Computed values

Within r2SCAN+rVV10, a shorted capacitor with a tetragonal BaTiO$_3$ (001) ferroelectric layer (P4mm) on SrRuO$_3$(001) with SrO termination and under Pd(001) (slab of 17 cation planes, TiO$_2$-terminated, cubic perovskite SrRuO$_3$ and fcc Pd strained to fit the film, sharp single-domain model, P directed toward the bottom interface) (remark: not checked against measurements; sensitive to spin; a band edge is near the Fermi level in r2SCAN+rVV10, so carriers may spill into the film) is found to have an out-of-plane electric field in the film (negative if it opposes the polarization) of -1.1 MV/cm.
Within RPBE on r2SCAN+rVV10 geometries, (001)-oriented polar orthorhombic ZrO$_2$ (space group Pca2_1) between short-circuited (110)-oriented molybdenum electrodes (8 cation planes thick, bcc Mo strained to fit the film, abrupt single-domain model, polarization counted from cubic fluorite, with 1/2 O removed for each outermost cation at its top interface, polarized away from the top interface) (remark: not checked against measurements) is found to have an out-of-plane electric field in the film (negative if it opposes the polarization) of 0.4 MV/cm.
(111)-oriented polar orthorhombic ZrO$_2$ (space group Pca2_1) between short-circuited (0001)-oriented ruthenium electrodes (6 cation planes thick, hcp Ru strained to fit the film, abrupt single-domain model, polarization counted from cubic fluorite, with 1/2 F added for each outermost cation at its top interface, polarized toward the top interface) was studied in RPBE on r2SCAN+rVV10 geometries (remark: not checked against measurements; rough, as the potential in the film isn't linear; the film became distorted at an interface), where its out-of-plane electric field in the film (negative if it opposes the polarization) equals 1.2 MV/cm.
a shorted metal-ferroelectric-metal structure of Pca2_1 Hf$_{0.5}$Zr$_{0.5}$O$_2$(001) with Ti-terminated TiN(111) as top and bottom electrodes (8 cation planes thick, ordered alloy, rock-salt TiN strained to fit the film, single domain, polarization counted from cubic fluorite, with Si in place of all the outermost cations at its top interface, polarized away from the top interface) was studied in RPBE on r2SCAN+rVV10 geometries (remark: not checked against measurements; an interface reacted; the film became distorted at an interface), where its out-of-plane electric field in the film (negative if it opposes the polarization) equals -6.7 MV/cm.
Within TASK on r2SCAN+rVV10 geometries, a shorted capacitor of monoclinic (P21/c) ZrO2 (001) between O-ended RuO2(100) electrodes (8 cation planes thick, clamped to the polar phase's lattice, twofold axis a along the polar phase's long axis, rutile RuO2 strained to fit the film, abrupt single-domain model) (remark: not checked against measurements; an electrode reconstructed) is found to have an out-of-plane electric field in the film (magnitude) of 0.0 MV/cm.
a shorted MIM capacitor with a wurtzite Al$_{0.67}$Sc$_{0.33}$N(0001) dielectric and Pt(111) electrodes (8 cation planes thick, ordered alloy with zigzag chains of the rarer cation, fcc Pt strained to fit the film, abrupt single-domain model, with Sc in place of all the outermost cations at its top interface, polarized toward the top interface) was studied in PBEsol on r2SCAN+rVV10 geometries (remark: not checked against measurements; a band edge may be pinned at the Fermi level), where its out-of-plane electric field in the film (negative if it opposes the polarization) equals 5.7 MV/cm.
Within RPBE on r2SCAN+rVV10 geometries, ferroelectric orthorhombic (Pca2_1) Hf$_{0.5}$Zr$_{0.5}$O$_2$(001) sandwiched between RuAl(110) electrodes under short-circuit conditions (8 cation planes thick, ordered alloy, CsCl-type RuAl strained to the film, abrupt single-domain model, polarization referenced to cubic fluorite, 1/2 F added per outermost cation at the top interface, P pointing toward the top interface) (remark: not checked against measurements) is found to have an out-of-plane electric field in the film (negative if it opposes the polarization) of 2.7 MV/cm.
Within TASK on r2SCAN+rVV10 geometries, a shorted metal-ferroelectric-metal structure of Pca2_1 Hf$_{0.5}$Zr$_{0.5}$O$_2$(001) with B-terminated ZrB$_2$(0001) as top and bottom electrodes (8 cation layers thick, ordered alloy, AlB$_2$-type ZrB$_2$ strained to match the film, abrupt interfaces, single domain, polarization relative to cubic fluorite) (remark: not checked against measurements) is found to have an out-of-plane electric field in the film (negative if it opposes the polarization) of 4.9 MV/cm.